First-principles data

formula  symmetry  theory  result
HfTiN2  P4/nmm  DFT (r2SCAN)  magnetic moment per atom 0.00 Bohr magnetons per atom
Tl₃TaS₄  I-43m, no. 217  LAK  theoretical difference between the direct and fundamental band gaps (LAK) 0.01 eV
CsHg2AlS4  C2221  hybrid DFT (HSE06)  theoretical energy gap 2.04 eV
SrZnGe  P-6m2, no. 187  DFT (r2SCAN)  decomposition energy (negative if stable) 20 meV per atom; DOS at the Fermi level 0.28 per eV per atom